Formula	Symmetry	System	Theory	Remark	Result
Pd$_3$AuIn	#63	-	r2SCAN meta-GGA	-	lattice constant a 4.618 Å; b-axis length 12.68 Å; lattice constant c 5.725 Å; crystal density 12.51 g/cm3; average nearest-neighbor distance ⟨d$_{NN}$⟩ 2.761 Å; minimum interatomic distance 2.753 Å
Cu$_2$CdO$_4$	#88	Se dopant on an O site ($\mathrm{Se_{O}}$), dopant: Se, 6.25%	DD-RSH-CAM	doubtful: the step to a band edge, which was taken from another method's bands, may not hold here	theoretical maximum bandgap in the neighbourhood of the Fermi energy 1.598 eV; theoretical HOMO-LUMO gap 1.598 eV
ZrCoCu$_4$	#216	neutral antisite Zr on the Co sublattice ($\mathrm{Zr_{Co}}$), simulation box of 24 atoms	r2SCAN meta-GGA	doubtful	M$_{tot}$ per cell 2.1 μB
Rh2Pt	P-3m1	(0001) surface, 19.9 Å film	optB86b-vdW	-	density of states within about 0.2 eV of the Fermi energy 1.740 states/eV per atom
Ni$_3$Cu$_2$Ga	#164	(11-20) surface, thickness t = 7.9 Å	r2SCAN meta-GGA	-	density of states within about 0.2 eV of the Fermi energy 0.484 states/eV per atom
PdAu4Ag3	-	(100) film, about 10 Å thick ({110} on the underlying tetragonal axes), with Cd for the outermost Ag	HSE06 hybrid DFT	-	E$_{vac}$ − E$_F$ 4.45 eV
Ca2Pd3Sb2	C2/m	-	r2SCAN meta-GGA	-	enthalpy of formation -0.82 eV/atom
RbNaHg$_2$Br$_6$	#148	(11-20) surface, thickness t = 7.1 Å	HSE12s+SOC	doubtful: the cells may differ in a second way, such as a distortion that only some of them made, so their differences needn't come from the stated change	theoretical lowest direct bandgap 3.807 eV